Simulation summary

## gas-phase reaction SiH3(SH) → SiH2 + H2S
PBE0-D3(BJ) results
modulus of the imaginary harmonic frequency of the transition structure: 704 cm⁻¹
transition-state Si-H bond length (bond being broken): 1.707 angstrom
transition-state Si-S bond length (bond being broken): 2.498 angstrom
dTS(S-H), forming bond: 1.548 angstrom

## the gas-phase reaction Ge2H6 + HF → GeH3F + GeH4
PBE0-D3(BJ) results
modulus of the imaginary harmonic frequency of the transition structure: 1008 cm⁻¹
transition-state F-H bond length (bond being broken): 1.145 angstrom
rTS(Ge-Ge, breaking): 2.862 angstrom
dTS(Ge-H), forming bond: 1.862 angstrom
dTS(Ge-F), forming bond: 2.063 angstrom